Computed values

- a-Ga₂O₃, O atom (bonded to 3 Ga at 1.82 to 2.09 Å) (the higher in coupling of 2 such), quenched structure 6, no defects: LAK on r²SCAN geometries (remark: such values missed their lab check; a learned potential made the glass) quadrupole coupling C_Q of ¹⁷O 5.22 MHz
- amorphous 10:1:1 indium-gallium-zinc oxide, O atom (of a hydroxyl; neighbours In at 2.19 Å (which has 6 O), In at 2.39 Å (6 O), In at 2.42 Å (6 O); H at 0.972 Å; 0.97 Å from the defect) at interstitial H (charge -1; as a hydroxyl; nearest metals In at 2.5 Å, In at 2.6 Å, In at 2.7 Å, In at 2.7 Å and In at 3.0 Å): HSE06 on r²SCAN geometries (remark: such values missed their lab check; a learned potential made the glass; it may ionize in a larger cell; metals trap two of the electrons, and in HSE06 such forms are almost never as stable as charge +1; includes a lasting rearrangement of the glass; the sign means little, as η is near 1) quadrupole coupling C_Q of ¹⁷O -5.91 MHz, field-gradient asymmetry η 0.97
- amorphous 2:3:1 indium-gallium-zinc oxide, O atom (bonded to 1 In, 1 Ga and 1 Zn at 1.80 to 2.11 Å), quenched structure 8, no defects: r²SCAN with semicore states (remark: such values missed their lab check; a learned potential made the glass) quadrupole coupling C_Q of ¹⁷O 3.54 MHz
- amorphous InGaZnO4 (cooled at 3 K/ps), O atom (bonded to 1 In, 1 Ga and 1 Zn; 2.98 Å from the defect) at an O vacancy (charge 0; the missing O was bonded to 2 In and 1 Ga; nearest metals In at 1.4 Å, In at 2.3 Å, Ga at 2.4 Å, In at 3.1 Å and Zn at 3.2 Å): HSE06 on r²SCAN geometries (remark: such values missed their lab check; a learned potential made the glass) quadrupole coupling C_Q of ¹⁷O -4.38 MHz
- amorphous In-Ga mixed oxide with a molar In-to-Ga ratio of 2:1, O atom (neighbours Ga at 2.00 Å (which has 4 O), Ga at 2.01 Å (6 O), In at 2.18 Å (5 O), In at 2.22 Å (5 O); 2.34 Å from the defect) at interstitial H (charge -1; as H on metal; nearest metals Ga at 1.8 Å, In at 1.9 Å, Ga at 2.5 Å, Ga at 2.9 Å and Ga at 3.1 Å): LAK on r²SCAN geometries (remark: such values missed their lab check; a learned potential made the glass; usually not the lowest form at this charge) quadrupole coupling C_Q of ¹⁷O 1.89 MHz, field-gradient asymmetry η 0.48
- amorphous In-Ga mixed oxide with a molar In-to-Ga ratio of 1:2, O atom (of a hydroxyl; neighbours Ga at 2.02 Å (which has 6 O), In at 2.26 Å (5 O), In at 2.35 Å (7 O); H at 0.994 Å; 0.99 Å from the defect) at interstitial H (charge -1; as a hydroxyl; nearest metals Ga at 2.3 Å, Ga at 2.5 Å, In at 2.5 Å, Ga at 2.9 Å and In at 3.0 Å): HSE06 on r²SCAN geometries (remark: such values missed their lab check; a learned potential made the glass; metals trap two of the electrons, and in HSE06 such forms are almost never as stable as charge +1; includes a lasting rearrangement of the glass) quadrupole coupling C_Q of ¹⁷O -4.15 MHz, field-gradient asymmetry η 0.68
- amorphous Ga-Zn mixed oxide with a molar Ga-to-Zn ratio of 1:2, O atom (bonded to 2 Ga and 2 Zn; 3.27 Å from the defect) at an O vacancy (charge 0; the missing O was bonded to 2 Ga and 1 Zn; nearest metals Zn at 1.5 Å, Ga at 1.9 Å, Ga at 2.4 Å, Zn at 3.2 Å and Zn at 3.4 Å): LAK on r²SCAN geometries (remark: such values missed their lab check; a learned potential made the glass) quadrupole coupling C_Q of ¹⁷O 2.94 MHz
- amorphous Ga-Zn mixed oxide with a molar Ga-to-Zn ratio of 1:5, O atom (bonded to 4 Zn; 3.26 Å from the defect) at an O vacancy holding one H (charge +1; as H on metal; the missing O was bonded to 5 Zn; nearest metals Zn at 1.9 Å, Zn at 2.3 Å, Zn at 2.3 Å, Zn at 2.4 Å and Zn at 2.7 Å): r²SCAN (remark: such values missed their lab check; a learned potential made the glass) quadrupole coupling C_Q of ¹⁷O 3.53 MHz, field-gradient asymmetry η 0.13
- amorphous In-Zn oxide (In:Zn = 1:1), O atom (bonded to 2 In and 2 Zn; 3.98 Å from the defect) at interstitial H (charge -1; as H on metal; nearest metals In at 1.9 Å, In at 2.0 Å, In at 2.6 Å, In at 3.2 Å and In at 3.5 Å): LAK on r²SCAN geometries (remark: such values missed their lab check; a learned potential made the glass; usually not the lowest form at this charge) quadrupole coupling C_Q of ¹⁷O 1.24 MHz
- amorphous In-Ga mixed oxide with a molar In-to-Ga ratio of 3:1, O atom (bonded to 4 In at 2.14 to 2.15 Å), quenched structure 6, no defects: LAK on r²SCAN geometries (remark: such values missed their lab check; a learned potential made the glass) quadrupole coupling C_Q of ¹⁷O -1.91 MHz
- amorphous In-Zn mixed oxide with a molar In-to-Zn ratio of 1:3, O atom (bonded to 1 In and 3 Zn at 1.95 to 2.28 Å) (the lower in coupling of 2 such), quenched structure 5, no defects: LAK on r²SCAN geometries (remark: such values missed their lab check; a learned potential made the glass) quadrupole coupling C_Q of ¹⁷O 2.68 MHz
- amorphous Ga-Zn mixed oxide with a molar Ga-to-Zn ratio of 1:1, O atom (bonded to 3 Ga at 1.88 to 1.90 Å), quenched structure 3, no defects: r²SCAN with semicore states (remark: such values missed their lab check; a learned potential made the glass) quadrupole coupling C_Q of ¹⁷O 5.32 MHz
- amorphous In2O3, O atom (bonded to 3 In at 2.00 to 2.10 Å), defect-free, quenched sample 7: LAK on r²SCAN geometries (remark: such values missed their lab check; a learned potential made the glass) quadrupole coupling C_Q of ¹⁷O 4.75 MHz
- amorphous In-Ga-Zn oxide (In:Ga:Zn = 2:1:3), O atom (bonded to 1 In and 3 Zn at 1.93 to 2.22 Å), defect-free, quenched sample 5: r²SCAN with semicore states (remark: such values missed their lab check; a learned potential made the glass) quadrupole coupling C_Q of ¹⁷O -1.64 MHz
- amorphous In-Zn mixed oxide with a molar In-to-Zn ratio of 2:1, O atom (bonded to 3 In and 1 Zn; 3.08 Å from the defect) at interstitial H (charge -1; as a hydroxyl; nearest metals Zn at 2.4 Å, Zn at 2.7 Å, Zn at 2.7 Å, In at 2.8 Å and In at 2.9 Å): LAK on r²SCAN geometries (remark: such values missed their lab check; a learned potential made the glass; it may ionize in a larger cell; metals trap two of the electrons, and in HSE06 such forms are almost never as stable as charge +1; includes a lasting rearrangement of the glass) quadrupole coupling C_Q of ¹⁷O 2.54 MHz
- amorphous 5:1:6 indium-gallium-zinc oxide, O atom (bonded to 2 In and 2 Zn at 1.97 to 2.22 Å), quenched structure 5, no defects: r²SCAN with semicore states (remark: such values missed their lab check; a learned potential made the glass) quadrupole coupling C_Q of ¹⁷O 2.98 MHz
- amorphous 3:1:1 indium-gallium-zinc oxide, O atom (bonded to 3 In and 1 Zn at 2.00 to 2.26 Å), quenched structure 6, no defects: LAK on r²SCAN geometries (remark: such values missed their lab check; a learned potential made the glass) quadrupole coupling C_Q of ¹⁷O 3.73 MHz
- amorphous 2:1:1 indium-gallium-zinc oxide, O atom (bonded to 3 In and 1 Zn at 1.95 to 2.22 Å), quenched structure 8, no defects: r²SCAN with semicore states (remark: such values missed their lab check; a learned potential made the glass) quadrupole coupling C_Q of ¹⁷O -2.99 MHz
- amorphous Ga-Zn mixed oxide with a molar Ga-to-Zn ratio of 2:1, O atom (bonded to 3 Ga; to 4 Ga without the defect; 2.69 Å from the defect) at interstitial H (charge +1; as a hydroxyl; nearest metals Ga at 2.4 Å, Ga at 2.6 Å, Zn at 2.6 Å, Ga at 2.6 Å and Zn at 3.2 Å): r²SCAN (remark: such values missed their lab check; a learned potential made the glass) quadrupole coupling C_Q of ¹⁷O 4.05 MHz, field-gradient asymmetry η 0.49
- amorphous In-Ga-Zn oxide (In:Ga:Zn = 1:3:2), O atom (bonded to 2 Ga and 2 Zn; 3.48 Å from the defect) at interstitial H (charge -1; as a hydroxyl; nearest metals Zn at 2.4 Å, Ga at 2.4 Å, In at 2.7 Å, Zn at 2.8 Å and Zn at 2.8 Å): LAK on r²SCAN geometries (remark: such values missed their lab check; a learned potential made the glass; metals trap two of the electrons, and in HSE06 such forms are almost never as stable as charge +1) quadrupole coupling C_Q of ¹⁷O 2.87 MHz
- amorphous In-Ga-Zn oxide (In:Ga:Zn = 1:1:4), O atom (bonded to 1 In, 1 Ga and 2 Zn; 3.02 Å from the defect) at an O vacancy with one H 2.1 Å away (charge -1; as H on metal; the missing O was bonded to 1 Ga and 2 Zn; the metals nearest to the vacant site are Ga at 1.5 Å, Zn at 1.6 Å, Zn at 1.9 Å, Ga at 3.3 Å and Zn at 3.4 Å): r²SCAN (remark: such values missed their lab check; a learned potential made the glass; it may ionize in a larger cell; metals trap two of the electrons, and in HSE06 such forms are almost never as stable as charge +1) quadrupole coupling C_Q of ¹⁷O -1.90 MHz, field-gradient asymmetry η 0.67
- amorphous In-Zn mixed oxide with a molar In-to-Zn ratio of 5:1, O atom (bonded to 4 In; 3.33 Å from the defect) at an O vacancy (charge 0; the missing O was bonded to 3 In; nearest metals In at 1.7 Å, In at 1.8 Å, In at 2.1 Å, In at 3.5 Å and In at 3.8 Å): r²SCAN (remark: such values missed their lab check; a learned potential made the glass; it may ionize in a larger cell) quadrupole coupling C_Q of ¹⁷O -2.48 MHz, field-gradient asymmetry η 0.59
- amorphous Ga-Zn mixed oxide with a molar Ga-to-Zn ratio of 5:1, O atom (bonded to 3 Ga; 3.66 Å from the defect) at interstitial H (charge -1; as a hydroxyl; nearest metals Ga at 2.3 Å, Ga at 2.6 Å, Ga at 2.7 Å, Zn at 3.0 Å and Ga at 3.2 Å): HSE06 on r²SCAN geometries (remark: such values missed their lab check; a learned potential made the glass; metals trap two of the electrons; includes a lasting rearrangement of the glass) quadrupole coupling C_Q of ¹⁷O 5.36 MHz
- amorphous In-Ga oxide (In:Ga = 1:5), O atom (bonded to 1 In and 2 Ga; 3.74 Å from the defect) at an O vacancy (charge 0; the missing O was bonded to 3 Ga; nearest metals Ga at 1.5 Å, Ga at 1.5 Å, Ga at 3.4 Å, Ga at 3.7 Å and Ga at 3.7 Å): LAK on r²SCAN geometries (remark: such values missed their lab check; a learned potential made the glass; includes a lasting rearrangement of the glass; the sign means little, as η is near 1) quadrupole coupling C_Q of ¹⁷O 3.82 MHz